First-principles data

gas-phase electron-impact dissociative ionization e + CFClBr2 → CFClBr⁺ + Br + 2e
functional: CCSD(T)//ωB97X-D3(BJ)
thermodynamic threshold energy at 0 K: 10.61 eV

dissociation of adsorbed CH3C(CH3)CH3 into adsorbed CH3C(CH2)CH3 and H on Ru(10-15)
functional: harmonic transition-state theory on rev-vdW-DF2
remark: this method missed its lab check on barriers
log10 k_f(200 °C) in s⁻¹: 13.0
log10 k_f(300 °C) in s⁻¹: 13.0
log10 k_f(400 °C) in s⁻¹: 13.0
log10 of the reverse rate constant in s⁻¹ at 300 °C, per site at unit coverages: 5.9

HF2⁻ attack on a Si(OH)3-NHBH2 cluster representing SiBN with Si–N bond rupture in aqueous medium, 3 additional explicit H₂O, etchant at 1 mol L⁻¹, associative reaction path
functional: ωB97M-V/C-PCM//B3LYP-D4
remark: this method missed its lab check; the change with temperature is unreliable; ωB97M-V's Si-N barriers are far below those from measured etch rates
log10(k_Eyring/s⁻¹) per bond at 80 °C with 1 mol/L etchant: 0.3

amorphous InGaZnO4 surface at a coverage of 6.9 OH per nm², C atom (in C2H5; bonded to 3 H and C) of reacted AlEt3 (split into C4H10Al (on O) and C2H5 (on Ga)), adsorption density 0.86 nm⁻²
functional: r2SCAN+rVV10
remark: one small patch, and a learned potential made the glass; the surface is metastable, as it has a lower form; other products may be lower
C-H bond distance: 1.09 Å
C-C bond distance: 1.53 Å
vertical position with respect to the top non-H surface atom prior to adsorption: 0.7 Å

pristine W(110), O atom (bonded to C, and to W of the surface; accepting an H bond from O) of intact adsorbed acetylacetone (enol), adsorption density 0.88 nm⁻²
functional: r2SCAN ΔSCF on r2SCAN+rVV10 geometries
remark: not checked against measurements
core-level O 1s binding-energy shift (relative to O bonded to C in gaseous Hacac, after adding the adsorbate-free surface's work function): -1.09 eV
initial-state part of the O 1s shift (relative to O bonded to C in gaseous Hacac, after adding the adsorbate-free surface's work function): 1.86 eV
final-state (screening) part of the O 1s shift (relative to O bonded to C in gaseous Hacac, after adding the adsorbate-free surface's work function): -2.95 eV

rock-salt MgO with 2 Be for Mg in 16 formula units, one quasi-random cell, (111) film clamped to the lattice of VN, space group P1, pseudocubic axes a ≤ b ≤ c
functional: DFT (PBEsol)
remark: the same calculation in r2SCAN+rVV10 missed its lab check; r2SCAN+rVV10 missed a lab check of how strain shifts anatase's soft mode
soft-mode frequency along the a axis: 483 1/cm
ω_soft (E ∥ b): 478 1/cm
soft-mode frequency along the c axis: 393 1/cm
soft-mode share of the a-axis lattice permittivity: 0.13
fraction of the b-axis ionic permittivity due to the soft mode: 0.12
proportion of the ionic dielectric response along c arising from the soft phonon: 0.11

gas-phase dissociative electron attachment e⁻ + Mo(NtBu)Cl → MoCl + NtBu⁻
functional: B2GP-PLYP-D3(BJ)//ωB97X-D3(BJ)
remark: not checked against measurements
thermodynamic threshold energy at 0 K: 4.70 eV

gas-phase dissociative electron attachment e⁻ + tBuCOOH → CH3C(CH2)(CH3)C(O)OH⁻ (rearranged) + H, parent molecule: pivalic acid
functional: r2SCAN-D4//ωB97X-D3(BJ)
remark: not checked against measurements
thermodynamic threshold energy at 0 K: 1.22 eV

hydrogen transfer from adsorbed CH2CCH2 to the N-terminated ε-TaN(10-11) surface to form adsorbed CH2CCH
functional: rev-vdW-DF2
stretched C-H bond length in the TS geometry (bond breaking): 1.64 Å
ν_imag of the transition state (magnitude, slab frozen): 866 1/cm
net atomic Bader charges summed over the adsorbate in the transition state: -1.57 e
ΔE_ZPE‡ for the forward reaction: -0.11 eV

BH2* on F-precovered Ir(111), 13.6 F nm⁻², 1.03 nm² surface supercell
functional: r2SCAN+rVV10//rev-vdW-DF2
remark: the same calculation in rev-vdW-DF2 missed its lab check on clean surfaces
formation energy relative to BH3(g) and H2(g): -1.21 eV
change in E_ads with respect to the pristine surface (positive = less strongly bound): 1.41 eV

wurtzite gallium(III) nitride [P6_3mc, #186], interstitial nickel (Ni_i), most stable configuration of each charge state
functional: HSE06 hybrid DFT
remark: not checked against measurements
lowest eigenvalue of the elastic dipole tensor in charge state +2, with the Fermi level at the VBM (positive for lattice expansion): 6.2 eV
second-largest principal value of the elastic dipole tensor P_ij at q = +2 with the Fermi level at the valence band edge (positive sign for expansion): 15.5 eV
largest principal value of the elastic dipole tensor in charge state +2 with the Fermi level at the VBM (positive for lattice expansion): 15.5 eV

a-Al2O3 with a surface OH coverage of 7.2 per nm², Mo(CO)6 adsorbed on a full inhibitor layer of benzenethiol (bound by PhSH + OH* → C6H5S* + H2O; 2.7 per nm²), less one molecule per cell,, supercell area 1.11 nm², p_gas = 10 Pa
functional: transition-state theory on optB88-vdW//r2SCAN+rVV10
remark: not checked against measurements; a better pose may have been missed; one patch of a glass that a learned potential made; the slab has a lower form; with estimated vibrations
log10 of the equilibrium fractional coverage by the intact molecule at 250 °C, ignoring reactions: -5.9